DFT results

crystal & symmetry & case & functional & remark & result \\
\hline
orthorhombic Cs$_{2}$Pt$_{3}$Se$_{4}$ & Fmmm, #69 & - & hybrid DFT (HSE06) & - & theoretical minimum vertical gap between the valence and conduction bands 2.39 eV; theoretical band gap in the presence of spin-orbit coupling 2.20 eV \\
Zr3TiO8 & Fmm2 & - & DFT (r2SCAN) & - & crystal density 5.62 g cm⁻³; E$_{coh}$ per atom 7.32 eV atom⁻¹ \\
SrAgSF & P4/nmm & - & hybrid DFT (HSE06) & - & theoretical minimum vertical gap between the valence and conduction bands 2.37 eV \\
MgIrB & P6222 & - & r2SCAN+rVV10 & - & net magnetization 0.00 μB/atom \\
tetragonal Fe$_{8}$Pt & I4/mmm, #139 & (110) surface plane & DFT (r2SCAN) & - & surface energy σ 2.30 J/m^2 \\
Heusler ScPd2Sn & Fm-3m & - & DFT (r2SCAN) & - & shear modulus G 38 GPa; elastic modulus 103 GPa \\
triclinic Ti$_{7}$Ta$_{8}$PtC$_{16}$ & P$\bar{1}$, #2 & - & DFT (r2SCAN) & - & cell volume per atom 10.7 Å³/atom \\
triclinic BaZnP$_{2}$O$_{7}$ & P$\bar{1}$, #2 & - & r2SCAN+rVV10 & - & shear modulus G 34 GPa; elastic modulus 87 GPa \\
orthorhombic ZnSnSbP & I2$_{1}$2$_{1}$2$_{1}$, #24 & - & r2SCAN+rVV10 & - & net magnetization 0.00 μB/atom \\
kusachiite (Bi$_{2}$CuO$_{4}$) & - & (112) surface plane & DFT (r2SCAN) & - & surface energy σ 0.60 J/m^2 \\
orthorhombic YFe$_{2}$SiC & Cmcm, #63 & - & r2SCAN+rVV10 & - & shear modulus G 84 GPa; elastic modulus 211 GPa \\
orthorhombic Na$_{2}$Au$_{3}$Bi$_{5}$ & Cmc2$_{1}$, #36 & - & HSE06 with spin-orbit coupling & - & theoretical energy band gap 0.00 eV \\
orthorhombic TaIrSi & Pnma, #62 & (012) surface plane & DFT (r2SCAN) & - & surface energy σ 2.64 J/m^2 \\
LiCuGa2Te4 & I-4 & - & DD-r2SCANH with spin-orbit coupling & - & theoretical energy band gap 1.64 eV \\
tetragonal ZnAl$_{2}$SiN$_{4}$ & I$\bar{4}$2m, #121 & - & DFT (r2SCAN) & - & shear modulus G 130 GPa; elastic modulus 325 GPa \\
monoclinic Ba$_{2}$Ru$_{3}$O$_{10}$ & C2/m, #12 & (001) surface plane & DFT (r2SCAN) & - & surface energy σ 0.58 J/m^2 \\
Hf2NbC3 & P-3m1 & - & DFT (r2SCAN) & - & cell volume per atom 12.0 Å³/atom \\
monoclinic Cu$_{6}$Zn$_{5}$Ge & P2/m, #10 & - & r2SCAN+rVV10 & - & cell volume per atom 12.5 Å³/atom \\
1T-RhTe$_{2}$ & - & - & vdW-DF-cx & - & energy cost of exfoliation per unit area (ΔE$_{exf}$) 50.9 meV Å⁻² \\
monoclinic Pd$_{5}$B$_{2}$ & C2/c, #15 & (111) surface plane & DFT (r2SCAN) & - & surface energy σ 1.68 J/m^2 \\
trigonal Gd$_{2}$AsI$_{2}$ & P$\bar{3}$m1, #164 & (0001) surface plane & r2SCAN+rVV10 & - & work function Φ 3.95 eV \\
orthorhombic RbCuHfS$_{3}$ & Cmcm, #63 & - & DFT (r2SCAN) & no self-trapped carrier was found & STH binding energy 0.00 eV \\
tetragonal SrAg$_{6}$Si$_{2}$ & P4/mmm, #123 & - & DFT (r2SCAN) & - & net magnetization 0.00 μB/atom \\
rhombohedral CdAlAsSe & R3m, #160 & - & evGW0 from r2SCAN & - & evGW0 direct band gap 2.43 eV \\